transition-state theory on rev-vdW-DF2//r2SCAN+rVV10 (no better than guessing on published processes) predicts that the initial uptake of tricarbonyl(cycloheptatriene)molybdenum after the inhibitor butylphosphonic acid (100 Pa; a full layer wherever it stays) on bare Mo(110) vs. a-SiO2 (4.1 OH/nm²) (under 10 Pa of precursor) (remark: this method missed its lab check on sticking probabilities; first steps on ideal surfaces, not a film's selectivity; one patch of a glass that a learned potential made; the slab has a lower form; this approach missed its lab check on selectivity; uptake on Mo(110) is rough; uptake on SiO2 is rough) has a lg of the substrate-to-substrate uptake rate ratio, Mo(110) divided by SiO2, T = 150 °C of -52.3 and a lg of the substrate-to-substrate uptake rate ratio, Mo(110) divided by SiO2, T = 250 °C of -43.1.